Calculated properties

## B<sub>4</sub>P<sub>3</sub>As [#38]
PBEsol results
remark: without LO-TO splitting
top optical phonon: 790 cm⁻¹

## ZrHfSi<sub>4</sub>C<sub>6</sub> [#8], +2% biaxial strain parallel to (001), zero out-of-plane strain
TASK results
computed smallest direct gap: 1.030 eV

## MnPt [#123]
PBEsol results
remark: doubtful: the run may have ended in a false, metastable or unconverged electronic or spin state
density of states within about 0.4 eV of the Fermi level: 0.624 states/eV per atom
largest spin moment on one atom: 3.444 μB
expt.: ordered moment 4.3 μB (tetragonal, for Mn, 290 K)

## NiCrY<sub>2</sub>Ge<sub>4</sub> [#38]
PBEsol results
remark: not the ground state
density: 6.627 g/cm³
mean distance to the nearest neighbour: 2.522 Å
lattice constant a: 4.198 Å
lattice constant b: 4.091 Å
lattice constant c: 16.90 Å
mean distance from the Cr site to its 5 nearest neighbours: 2.441 Å

## Ga<sub>2</sub>Ag<sub>2</sub>SSe<sub>3</sub> [#1], P1 ordering, 50% unlike pairs
r2SCAN results
density: 5.433 g/cm³
mean distance to the nearest neighbour: 2.390 Å
lattice constant a: 6.961 Å
lattice constant b: 7.204 Å
lattice constant c: 8.075 Å

## AlIn<sub>3</sub>N<sub>2</sub>P<sub>2</sub> [#8]
HSE06 results
density of states within about 0.2 eV of the Fermi level: 0.036 states/eV per atom

## Ca<sub>2</sub>CdPBi [#36], -1.5% [100] uniaxial strain
LDA results
remark: doubtful: the gap is so narrow that the bands may be crossed or inverted
computed band gap: 0.1 eV

## Al<sub>2</sub>CoCu<sub>2</sub>Nb [#51], -1% [010] uniaxial strain
r2SCAN results
lattice constant a: 4.231 Å
lattice constant b: 2.815 Å
lattice constant c: 13.12 Å
density: 7.074 g/cm³
mean distance to the nearest neighbour: 2.487 Å
shortest distance from Cu to its first shell of neighbours: 2.448 Å

## Cu<sub>3</sub>FeF<sub>7</sub> [#65]
AM05 results
remark: doubtful: the cells may be in different spin or electronic states, so their differences needn't come from the stated change
density of states within about 0.4 eV of the Fermi level: 0.971 states/eV per atom
spin polarisation near the Fermi level: -28.77 %
largest spin moment on one atom: 4.013 μB

## Sn<sub>2</sub>ZnSe<sub>3</sub> [#139]
LDA results
density of states within about 0.2 eV of the Fermi level: 0.159 states/eV per atom

## BeHgZn3Te5 [Imm2]
PBEsol results
bulk modulus: 50 GPa

## VNbSe<sub>4</sub> [#6], constrained to the NbMoSe<sub>4</sub> lattice
r2SCAN results
computed band gap: 0.0 eV